r2SCAN+rVV10//rev-vdW-DF2 predicts that the reaction AlH3(N(CH3)3)* → AlH3* + N(CH3)3* on Mo(110) precovered with 3.6 N(CH3)2 per nm² (in-plane cell area 1.12 nm²) (remark: the same calculation in rev-vdW-DF2 missed its lab check on clean surfaces' barriers; the layer rearranges into a higher form than its reference, and a lower one may exist; it may split as it lands; no saddle, and the path may rise further) has a forward barrier on the proposed reaction coordinate, measured from the adsorbed reactant of 1.85 eV.

RPBE gives diffusion of silicon along a Σ7 (321)[1̄11] symmetrical tilt grain boundary in face-centered cubic rhodium (remark: the same calculation in r2SCAN missed its lab check; may depend on the cell's width) a Si interstitial/interstitialcy migration energy, [1̄11] direction of 1.89 eV.

DD-r2SCAN predicts that Mn on In's site in zinc-blende InP [F-43m] (net spin 4 μB at charge 0 and 5 μB at charge -1) (remark: depends on the cell's size; from an extrapolated curve; such barriers missed their lab check, and real ones can be far lower) has a classical electron-capture energy barrier from the crossing of the configuration-coordinate curves, initial charge 0 of 2.18 eV and an E_b,p (classical, CC diagram, q = -1 before capture) of 0.18 eV.

r2SCAN on r2SCAN+rVV10 geometries gives an O atom (in C8H19HfN2O2; bonded to C and Hf; one of 2 alike) of the adsorbed product of the step O-Hf(NEtMe)3* + AcOH → O-Hf(NEtMe)2(OAc)* + HNEtMe (earlier: Hf(NEtMe)4 binds at O-H and loses NEtMe as HNEtMe) on hydroxylated α-cristobalite SiO₂(101) (single silanols, 4.9 OH/nm²) (at a coverage of 0.61/nm²) (remark: the product may have lower forms) an O Bader charge (ground state) of -1.24 e, a net Bader charge of the core-ionized oxygen atom, core-hole charge included of -0.71 e, a Bader electron gain ΔN of the adsorbate in response to core ionization (overestimates the transferred charge) of 0.11 and a max–min spread in initial-state O 1s chemical shifts among like atoms of 0.19 eV.